First-principles data

Formula	Space group	Case	Method	Remark	Result
Si	-	complex of a substitutional B impurity and a substitutional Pt impurity, charge 0, spin 1/2, about C3v symmetry, nucleus: Pt with 1 B at 2.16 Å and 3 Si at 2.38 Å, part of the defect, 2.16 Å from the atom with the most spin	PBEsol on HSE06 geometries	transition-metal guests' couplings missed their lab check	isotropic ¹⁹⁵Pt hyperfine coupling a 971 MHz; axial ¹⁹⁵Pt hyperfine coupling b (A∥ = a + 2b) 183 MHz
wurtzite ZnO	P63mc	Pt on Zn's site, charge +1, spin 1/2, about Cs symmetry, nucleus: Pt with 5 O at 2.03 to 2.21 Å, part of the defect and with the most spin	DD-PBE0 on HSE06 geometries	transition-metal guests' couplings missed their lab check; much of the isotropic part may be the PAW potential's error; the orbital term is left out, and may be large	isotropic ¹⁹⁵Pt hyperfine coupling a 1144 MHz
β-Si3N4	-	Pt interstitial, charge -1, spin 1/2, about C3h symmetry, nucleus: Pt with 9 N at 2.55 to 2.93 Å and 3 Si at 2.58 Å, part of the defect and with the most spin	r2SCAN on HSE06 geometries	transition-metal guests' couplings missed their lab check; this charge is never the stable one; much of the isotropic part may be the PAW potential's error; the orbital term is left out, and may be large; in a test radical the isotropic part was over 25% off the all-electron value	isotropic ¹⁹⁵Pt hyperfine coupling a 26729 MHz